Tl$_2$TiO$_3$ [Pnma, No. 62], N replacing O (NO) / the study of a defect (r2SCAN, against HSE06's band edges, with one trapped carrier's self-interaction removed) / defect formation energy at mid-gap under the most favorable growth conditions 2.99 eV
Ca$_3$PbS$_4$ [C2/m, No. 12], P replacing S (PS) / the study of a defect (r2SCAN, against HSE06's band edges, with one trapped carrier's self-interaction removed) / defect formation energy at mid-gap under the most favorable growth conditions 0.70 eV
Tl$_3$CdBr$_2$Cl$_3$ [C2/m, No. 12], S replacing Cl (SCl) / the study of a defect (r2SCAN+rVV10, against HSE06's band edges, with one trapped carrier's self-interaction removed) / defect formation energy at mid-gap under the most favorable growth conditions -0.19 eV
ordered Hg$_{0.5}$Zn$_{0.5}$BeTe$_2$ [I$\bar{4}$, No. 82], H in an interstitial position (H$_\text{i}$) / the study of a defect (r2SCAN+rVV10, against HSE06's band edges) / defect formation energy at mid-gap under the most favorable growth conditions 2.00 eV
Al$_3$SbBr$_6$ [P2$_1$, No. 4], Be replacing Al (BeAl) / the study of a defect (r2SCAN+rVV10, against HSE06's band edges, with one trapped carrier's self-interaction removed) / defect formation energy at mid-gap under the most favorable growth conditions 0.43 eV
CuInSi$_2$P$_4$ [I$\bar{4}$2m, No. 121], H in an interstitial position (H$_\text{i}$) / the study of a defect (r2SCAN, against HSE06's band edges) / defect formation energy at mid-gap under the most favorable growth conditions 1.76 eV
SbSi$_2$As$_9$Te$_3$Se$_3$ [R3, No. 146], H in an interstitial position (H$_\text{i}$) / the study of a defect (r2SCAN+rVV10, against HSE06's band edges) / defect formation energy at mid-gap under the most favorable growth conditions 1.07 eV
PbSnP4N8 [R3m], Si on P's site / the study of a defect (r2SCAN+rVV10, against HSE06's band edges, with one trapped carrier's self-interaction removed) / defect formation energy at mid-gap under the most favorable growth conditions 0.91 eV
LiAlC [F$\bar{4}$3m, No. 216], H in an interstitial position (H$_\text{i}$) / the study of a defect (r2SCAN, against HSE06's band edges) / defect formation energy at mid-gap under the most favorable growth conditions 1.38 eV
Cu$_2$CdSiS$_4$ [I$\bar{4}$2m, No. 121], H in an interstitial position (H$_\text{i}$) / the study of a defect (r2SCAN, against HSE06's band edges) / defect formation energy at mid-gap under the most favorable growth conditions 1.91 eV
InAl7Sb8 [Pmn21], interstitial H / the study of a defect (r2SCAN+rVV10, against HSE06's band edges) / defect formation energy at mid-gap under the most favorable growth conditions 1.39 eV
ordered In$_{0.25}$Al$_{0.75}$Sb [Pmn2$_1$, No. 31], H in an interstitial position (H$_\text{i}$) / the study of a defect (r2SCAN+rVV10, against HSE06's band edges) / defect formation energy at mid-gap under the most favorable growth conditions 1.34 eV